Simulation summary

According to B3LYP, Cu<sub>8</sub>Sn<sub>3</sub>TaS<sub>12</sub> (P1, triclinic) has a calculated electronic band gap of 0.4 eV.
At the DFT (r2SCAN) level, the (311) Sc<sub>4</sub>MgRh surface (F-43m, cubic) shows a specific surface energy of 1.3 J/m2.
According to OFR2, Rh<sub>2</sub>Ge (Pnma, orthorhombic) has a heat of formation of -0.4 eV atom⁻¹.
At the RPBE level, the (110) FeGa<sub>4</sub> surface (Im-3m, cubic) shows a hydrogen adsorption energy calculated with the RPBE functional of -0.27 eV, a *OH adsorption energy ΔE from RPBE of -0.69 eV and an E<sub>ads</sub>(H) − E<sub>ads</sub>(OH) (RPBE) of 0.42 eV.
According to r2SCAN+rVV10, ScMo (P4/nmm, tetragonal) has a density of 6.05 g/cm^3, a decomposition energy (negative if stable) of 31 meV/atom, a cohesive energy (E<sub>coh</sub>) of 5.08 eV atom⁻¹ and a D(E<sub>F</sub>) of 0.68 per eV per atom.
At the r2SCAN+rVV10 level, LiSnP (P6<sub>3</sub>mc, hexagonal) shows a density of 3.93 g/cm^3 and a cohesive energy (E<sub>coh</sub>) of 3.23 eV atom⁻¹.
According to r2SCAN+rVV10, orthorhombic LaLuO<sub>3</sub> has a volume per atom of 15 Å^3/atom.
According to HSE06 with spin-orbit coupling, Rb<sub>2</sub>Ba<sub>6</sub>Sb<sub>5</sub>HO (I4/mcm, tetragonal) has an E<sub>g</sub>,dir − E<sub>g</sub> (HSE06+SOC) of 0.14 eV and a HSE06 band gap reduction due to spin-orbit coupling of 0.05 eV.
At the DFT (r2SCAN) level, Hf<sub>4</sub>Ni<sub>3</sub>Rh (Pmm2, orthorhombic) shows a density of 12.59 g/cm^3, a decomposition energy (negative if stable) of 22 meV/atom, a cohesive energy (E<sub>coh</sub>) of 6.23 eV atom⁻¹ and a D(E<sub>F</sub>) of 0.65 per eV per atom.
At the r2SCAN+rVV10 level, LiYCu<sub>2</sub>Sb<sub>2</sub> (P-3m1, trigonal) shows a density of 6.70 g/cm^3, a decomposition energy (negative if stable) of 22 meV/atom, a cohesive energy (E<sub>coh</sub>) of 3.92 eV atom⁻¹ and a D(E<sub>F</sub>) of 0.08 per eV per atom.
At the PBE0 level, Ba<sub>16</sub>MnHf<sub>7</sub>O<sub>32</sub> (P4/mmm, tetragonal) shows a calculated electronic band gap of 3.6 eV.
According to DFT (r2SCAN), Y<sub>7</sub>In<sub>8</sub>GeTe<sub>16</sub> (R-3m, rhombohedral) has a modulus of rigidity of 21 GPa and a Young's modulus of elasticity of 53 GPa.
At the B3LYP level, Ga<sub>32</sub>O<sub>47</sub>Te (C2, monoclinic) shows a heat of formation of -1.8 eV atom⁻¹.
At the DFT (r2SCAN) level, CdInCrS<sub>4</sub> (Imma, orthorhombic) shows a volume per atom of 21 Å^3/atom.
According to DFT (r2SCAN), ordered InAs<sub>0.5</sub>P<sub>0.5</sub> (P-4m2, tetragonal) has a volume per atom of 27 Å^3/atom.
According to DFT (r2SCAN), the (111) Sr<sub>2</sub>HfS<sub>4</sub> surface (Pbam, orthorhombic) has a specific surface energy of 0.5 J/m2.